First-principles data

PBEsol predicts that the band of the Ge-O stretch of O bonded to Ge and Hf (mixed with the Hf-O stretch of O bonded to Ge and Hf; motion of the slab's own bonds; the lower in wavenumber of 2 such; one mode per cell) at the reacting site after the step O-H* + Hf(NMe2)4 → O-Hf(NMe2)3* + HNMe2 on Ge(100)-(2×1):H,OH (one of each per dimer, OH at the same end of every dimer in a row) (supercell cross-section 1.3 nm²) (remark: not checked against measurements; the product may have lower forms; rough, from few k-points) has an infrared band strength per cell, summed over the two in-plane axes of 33 km/mol.